DFT results

[revTPSS] NbW5 in Cmmm: magnetization M = 0.00 μB per atom
[r2SCAN] PtCu6 in R-3m: magnetization M = 0.00 μB per atom
[r2SCAN] Ag4Sn in I4/m: magnetization M = 0.00 μB per atom
[PBEsol] AlHf3N2 in P6_3/mmc: magnetization M = 0.00 μB per atom
[r2SCAN+U] Cu6Mn9O20 in P-1: magnetization M = 0.83 μB per atom
[r2SCAN] Sr3Sn2O7 in I4/mmm: magnetization M = 0.00 μB per atom
[r2SCAN] Ba3Bi2RuO9 in P-1: magnetization M = 0.00 μB per atom
[r2SCAN] MnNi14Al in P4/mmm: magnetization M = 0.77 μB per atom
[r2SCAN+rVV10] Sr4Pt3Cu in Pmm2: magnetization M = 0.00 μB per atom
[r2SCAN] Li4AlSbO6 in C2: magnetization M = 0.00 μB per atom
[r2SCAN+rVV10] Ba3As4 in Fdd2: magnetization M = 0.00 μB per atom
[HSEsol] CsGaP in C2/m: magnetization M = 0.00 μB per atom
[r2SCAN] BiPt2Te3 in P-3m1: magnetization M = 0.00 μB per atom
[PBEsol] Sc3Te in Cmcm: magnetization M = 0.00 μB per atom
[r2SCAN+rVV10] fluoralforsite (barium fluoride phosphate): magnetization M = 0.00 μB per atom
[revTPSS] YZnGe in P6_3/mmc: magnetization M = 0.00 μB per atom
[r2SCAN] PtTl3 in P6_322: magnetization M = 0.00 μB per atom
[r2SCAN] Pt9Zn2Sb in P4/mmm: magnetization M = 0.00 μB per atom
[r2SCAN] MgTi3N in Pm-3m: magnetization M = 0.00 μB per atom
[r2SCAN] YPd2Ga in Pnma: magnetization M = 0.00 μB per atom
[r2SCAN] Sr4CoNbO8 in Cmmm: magnetization M = 0.00 μB per atom
[HSE06] CaSe2O5 in Pbca: magnetization M = 0.00 μB per atom
[r2SCAN+rVV10] PbTe2 in P-3m1: magnetization M = 0.00 μB per atom
[r2SCAN] EuAg4Ga in P-6m2: magnetization M = 1.19 μB per atom